DFT results

Task: estimate the r2SCAN on r2SCAN+rVV10 geometries result for a surface O atom (bonded to Si, and to Hf of the adsorbate; 0.3 Å below the adsorbate-free surface's top heavy atom) beside the adsorbed product of the step O-HfCl3* + H2 → O-HfHCl2* + HCl (earlier: HfCl4 binds at O-H and loses Cl as HCl) on α-cristobalite SiO2(101) surface with 4.9 single silanol groups per nm² (adsorbate coverage of 0.61 per nm²) (remark: the product may have lower forms).
Answer: Bader charge on O in the ground state -1.43 e and final-state Bader charge of O, including the core-hole charge -0.82 e